According to DFT-r2SCAN, Sc₈Si₃Te₄Se (space group R3̄m) has a number of electrons in occupied 3d states per Sc atom of 1.8, a centre of gravity of the occupied Sc 3d states with respect to the Fermi energy of -2.60 eV, a number of electrons in occupied 3p states per Si atom of 3.4, a centre of gravity of the occupied Si 3p states with respect to the Fermi energy of -2.06 eV, a number of electrons in occupied 5s states per Te atom of 1.7 and a centre of gravity of the occupied Te 5s states with respect to the Fermi energy of -12.23 eV.

According to r2SCAN+rVV10, LaZrSb (space group I4/mmm) has a number of electrons in occupied 5d states per La atom of 2.3, a centre of gravity of the occupied La 5d states with respect to the Fermi energy of -1.93 eV, a number of electrons in occupied 4f states per La atom of 0.1, a centre of gravity of the occupied La 4f states with respect to the Fermi energy of -1.69 eV, a number of electrons in occupied 4d states per Zr atom of 3.1 and a centre of gravity of the occupied Zr 4d states with respect to the Fermi energy of -1.43 eV.

According to DFT-r2SCAN, ordered Sr₀.₅Ca₀.₅CdPb (space group P3m1) has a number of electrons in occupied 4d states per Cd atom of 10, a centre of gravity of the occupied Cd 4d states with respect to the Fermi energy of -9.64 eV, a number of electrons in occupied 6s states per Pb atom of 1.8, a centre of gravity of the occupied Pb 6s states with respect to the Fermi energy of -9.23 eV, a number of electrons in occupied 6p states per Pb atom of 4.1 and a centre of gravity of the occupied Pb 6p states with respect to the Fermi energy of -2.37 eV.

At the r2SCAN+rVV10 level, C9H9N5O (space group P-1) shows a number of electrons in occupied 2p states per N atom of 3.5 and a DOS-weighted average of E − E_VBM over occupied N 2p states of -5.60 eV.

According to DFT-r2SCAN, Ba₂Zr₂O₅ (space group P4/mmm) has a number of electrons in occupied 5p states per Ba atom of 5.9, a centre of gravity of the occupied Ba 5p states with respect to the Fermi energy of -14.09 eV, a number of electrons in occupied 4d states per Zr atom of 2.0, a centre of gravity of the occupied Zr 4d states with respect to the Fermi energy of -5.29 eV, a number of electrons in occupied 2p states per O atom of 5.0 and a centre of gravity of the occupied O 2p states with respect to the Fermi energy of -5.41 eV.

At the DFT-r2SCAN level, TaAuZn (space group P4/nmm) shows a number of electrons in occupied 5d states per Ta atom of 4.0, a centre of gravity of the occupied Ta 5d states with respect to the Fermi energy of -2.27 eV, a number of electrons in occupied 5d states per Au atom of 9.6, a centre of gravity of the occupied Au 5d states with respect to the Fermi energy of -5.46 eV, a number of electrons in occupied 3d states per Zn atom of 10 and a centre of gravity of the occupied Zn 3d states with respect to the Fermi energy of -8.02 eV.

At the DFT-r2SCAN level, Mg₂Ni₆C (space group P4/mmm) shows a number of electrons in occupied 3d states per Ni atom of 8.9, a centre of gravity of the occupied Ni 3d states with respect to the Fermi energy of -1.95 eV, a number of electrons in occupied 2p states per C atom of 3.6 and a centre of gravity of the occupied C 2p states with respect to the Fermi energy of -6.00 eV.

At the DFT-r2SCAN level, Mg₂PSe (space group Cmmm) shows a number of electrons in occupied 3p states per P atom of 4.5, a DOS-weighted average of E − E_VBM over occupied P 3p states of -2.37 eV, a number of electrons in occupied 4p states per Se atom of 5.4 and a DOS-weighted average of E − E_VBM over occupied Se 4p states of -2.58 eV.

According to DFT-r2SCAN, Rb₂LiGaF₆ (space group R3̄m) has a number of electrons in occupied 4p states per Rb atom of 6.0, a DOS-weighted average of E − E_VBM over occupied Rb 4p states of -6.36 eV, a number of electrons in occupied 4s states per Ga atom of 0.4, a DOS-weighted average of E − E_VBM over occupied Ga 4s states of -4.43 eV, a number of electrons in occupied 4p states per Ga atom of 0.6 and a DOS-weighted average of E − E_VBM over occupied Ga 4p states of -2.59 eV.

According to DFT-r2SCAN, beta-cryolite (sodium aluminum fluoride) (space group Immm) has a number of electrons in occupied 3p states per Al atom of 0.5, a DOS-weighted average of E − E_VBM over occupied Al 3p states of -2.77 eV, a number of electrons in occupied 2p states per F atom of 5.7 and a DOS-weighted average of E − E_VBM over occupied F 2p states of -1.47 eV.

According to r2SCAN+U, Sr₂NiNbO₆ (space group C2/m) has a number of electrons in occupied 3d states per Ni atom of 8.0, a centre of gravity of the occupied Ni 3d states with respect to the Fermi energy of -3.47 eV, a number of electrons in occupied 4d states per Nb atom of 2.6, a centre of gravity of the occupied Nb 4d states with respect to the Fermi energy of -4.18 eV, a number of electrons in occupied 2p states per O atom of 5.1 and a centre of gravity of the occupied O 2p states with respect to the Fermi energy of -2.70 eV.

At the DFT-r2SCAN level, Mg2Ag5Zn5 (space group C2/m) shows a number of electrons in occupied 4d states per Ag atom of 9.9, a centre of gravity of the occupied Ag 4d states with respect to the Fermi energy of -5.49 eV, a number of electrons in occupied 3d states per Zn atom of 10 and a centre of gravity of the occupied Zn 3d states with respect to the Fermi energy of -7.83 eV.

At the DFT-r2SCAN level, ZnIn₉Bi₂ (space group P4/mmm) shows a number of electrons in occupied 6s states per Bi atom of 1.8, a centre of gravity of the occupied Bi 6s states with respect to the Fermi energy of -10.66 eV, a number of electrons in occupied 6p states per Bi atom of 3.1 and a centre of gravity of the occupied Bi 6p states with respect to the Fermi energy of -2.56 eV.

According to DFT-r2SCAN, TiNb₅Pt₂ (space group P4̄m2) has a number of electrons in occupied 3d states per Ti atom of 2.8, a centre of gravity of the occupied Ti 3d states with respect to the Fermi energy of -1.76 eV, a number of electrons in occupied 4d states per Nb atom of 4.3, a centre of gravity of the occupied Nb 4d states with respect to the Fermi energy of -2.31 eV, a number of electrons in occupied 5d states per Pt atom of 8.7 and a centre of gravity of the occupied Pt 5d states with respect to the Fermi energy of -4.42 eV.

According to DFT-r2SCAN, Ti4GeSi7 (space group P-1) has a number of electrons in occupied 3d states per Ti atom of 3.2, a centre of gravity of the occupied Ti 3d states with respect to the Fermi energy of -2.49 eV, a number of electrons in occupied 4s states per Ge atom of 1.3, a centre of gravity of the occupied Ge 4s states with respect to the Fermi energy of -9.62 eV, a number of electrons in occupied 4p states per Ge atom of 2.9 and a centre of gravity of the occupied Ge 4p states with respect to the Fermi energy of -4.48 eV.

According to r2SCAN+rVV10, YSc₃Te₆ (space group P2₁/m) has a number of electrons in occupied 4d states per Y atom of 1.9, a number of electrons in occupied 3d states per Sc atom of 1.7, a DOS-weighted average of E − E_VBM over occupied Sc 3d states of -2.54 eV, a number of electrons in occupied 5s states per Te atom of 1.8, a DOS-weighted average of E − E_VBM over occupied Te 5s states of -11.15 eV and a number of electrons in occupied 5p states per Te atom of 4.6.

According to DFT-r2SCAN, La₂NiZrS₅ (space group Cmc2₁) has a number of electrons in occupied 3p states per S atom of 4.6 and a centre of gravity of the occupied S 3p states with respect to the Fermi energy of -3.98 eV.

At the DFT-r2SCAN level, Ba2Eu(AsO4)2 (space group R-3m) shows a number of electrons in occupied 4s states per As atom of 0.5, a DOS-weighted average of E − E_VBM over occupied As 4s states of -11.93 eV, a number of electrons in occupied 4p states per As atom of 1.2, a DOS-weighted average of E − E_VBM over occupied As 4p states of -8.56 eV, a number of electrons in occupied 2p states per O atom of 4.9 and a DOS-weighted average of E − E_VBM over occupied O 2p states of -6.26 eV.

According to DFT-r2SCAN, CaAgAl3 (space group Cmcm) has a number of electrons in occupied 4d states per Ag atom of 9.8, a centre of gravity of the occupied Ag 4d states with respect to the Fermi energy of -5.68 eV, a number of electrons in occupied 3p states per Al atom of 2.5 and a centre of gravity of the occupied Al 3p states with respect to the Fermi energy of -2.93 eV.

At the DFT-r2SCAN level, Ca₂HfTaP₄ (space group P2/m) shows a number of electrons in occupied 5d states per Hf atom of 2.9, a number of electrons in occupied 5d states per Ta atom of 3.8, a number of electrons in occupied 3p states per P atom of 4.2 and a centre of gravity of the occupied P 3p states with respect to the Fermi energy of -3.19 eV.

At the DFT-r2SCAN level, Mn₂Pd₉Sb (space group P4/mmm) shows a number of electrons in occupied 5p states per Sb atom of 3.0 and a centre of gravity of the occupied Sb 5p states with respect to the Fermi energy of -4.94 eV.

At the DFT-r2SCAN level, Ba2Pd5Si4 (space group Cmce) shows a number of electrons in occupied 5p states per Ba atom of 6.0, a centre of gravity of the occupied Ba 5p states with respect to the Fermi energy of -13.79 eV, a number of electrons in occupied 4d states per Pd atom of 9.3, a centre of gravity of the occupied Pd 4d states with respect to the Fermi energy of -3.78 eV, a number of electrons in occupied 3p states per Si atom of 3.0 and a centre of gravity of the occupied Si 3p states with respect to the Fermi energy of -3.42 eV.

At the DFT-r2SCAN level, La₈RhGe₅ (space group I4̄) shows a number of electrons in occupied 5d states per La atom of 2.0, a centre of gravity of the occupied La 5d states with respect to the Fermi energy of -1.78 eV, a number of electrons in occupied 4f states per La atom of 0.2, a centre of gravity of the occupied La 4f states with respect to the Fermi energy of -1.20 eV, a number of electrons in occupied 4d states per Rh atom of 8.4 and a centre of gravity of the occupied Rh 4d states with respect to the Fermi energy of -2.39 eV.

According to DFT-r2SCAN, CsCmO2 (space group P63/mmc) has a number of electrons in occupied 2p states per O atom of 5.0 and a DOS-weighted average of E − E_VBM over occupied O 2p states of -2.39 eV.

At the r2SCAN+rVV10 level, Ba₄TiAs₄ (space group P4₂/nmc) shows a number of electrons in occupied 5p states per Ba atom of 6.0, a DOS-weighted average of E − E_VBM over occupied Ba 5p states of -13.25 eV, a number of electrons in occupied 3d states per Ti atom of 2.8, a DOS-weighted average of E − E_VBM over occupied Ti 3d states of -1.57 eV, a number of electrons in occupied 4s states per As atom of 1.8 and a DOS-weighted average of E − E_VBM over occupied As 4s states of -9.36 eV.

According to DFT-r2SCAN, Cr₂Mn₅N₂ (space group C2/m) has a number of electrons in occupied 3d states per Cr atom of 5.0, a centre of gravity of the occupied Cr 3d states with respect to the Fermi energy of -2.41 eV, a number of electrons in occupied 3d states per Mn atom of 5.5, a centre of gravity of the occupied Mn 3d states with respect to the Fermi energy of -3.18 eV, a number of electrons in occupied 2p states per N atom of 4.4 and a centre of gravity of the occupied N 2p states with respect to the Fermi energy of -5.74 eV.

At the DFT-r2SCAN level, Pb₃TeO₆ (space group R3̄) shows a number of electrons in occupied 5p states per Te atom of 1.3, a DOS-weighted average of E − E_VBM over occupied Te 5p states of -5.38 eV, a number of electrons in occupied 2p states per O atom of 5.0 and a DOS-weighted average of E − E_VBM over occupied O 2p states of -2.62 eV.

According to r2SCAN+rVV10, TlBS₂ (space group R3̄c) has a number of electrons in occupied 6s states per Tl atom of 1.9, a DOS-weighted average of E − E_VBM over occupied Tl 6s states of -4.30 eV, a number of electrons in occupied 6p states per Tl atom of 0.9, a number of electrons in occupied 2p states per B atom of 2.3, a number of electrons in occupied 3p states per S atom of 4.4 and a DOS-weighted average of E − E_VBM over occupied S 3p states of -3.28 eV.

According to DFT-r2SCAN, La₄Pd₃Ga (space group Pmm2) has a number of electrons in occupied 5d states per La atom of 2.1, a centre of gravity of the occupied La 5d states with respect to the Fermi energy of -1.98 eV, a number of electrons in occupied 4f states per La atom of 0.2, a centre of gravity of the occupied La 4f states with respect to the Fermi energy of -1.91 eV, a number of electrons in occupied 4d states per Pd atom of 9.2 and a centre of gravity of the occupied Pd 4d states with respect to the Fermi energy of -3.35 eV.

According to DFT-r2SCAN, Sc₄Co₃Au (space group P4/mmm) has a number of electrons in occupied 3d states per Sc atom of 2.0, a centre of gravity of the occupied Sc 3d states with respect to the Fermi energy of -1.74 eV, a number of electrons in occupied 3d states per Co atom of 7.9, a centre of gravity of the occupied Co 3d states with respect to the Fermi energy of -1.75 eV, a number of electrons in occupied 5d states per Au atom of 9.6 and a centre of gravity of the occupied Au 5d states with respect to the Fermi energy of -5.22 eV.

According to DFT-r2SCAN, ordered KCd₀.₅Zn₀.₅F₃ (space group Fm3̄m) has a number of electrons in occupied 3p states per K atom of 6.0, a DOS-weighted average of E − E_VBM over occupied K 3p states of -11.22 eV, a number of electrons in occupied 4d states per Cd atom of 9.9, a DOS-weighted average of E − E_VBM over occupied Cd 4d states of -5.62 eV, a number of electrons in occupied 3d states per Zn atom of 10 and a DOS-weighted average of E − E_VBM over occupied Zn 3d states of -3.04 eV.

At the r2SCAN+rVV10 level, CsLa2CuSeS3 (space group Cmcm) shows a number of electrons in occupied 5p states per Cs atom of 6.0, a DOS-weighted average of E − E_VBM over occupied Cs 5p states of -8.12 eV, a number of electrons in occupied 5d states per La atom of 1.8, a number of electrons in occupied 4f states per La atom of 0.2, a DOS-weighted average of E − E_VBM over occupied La 4f states of -1.71 eV and a number of electrons in occupied 3d states per Cu atom of 9.7.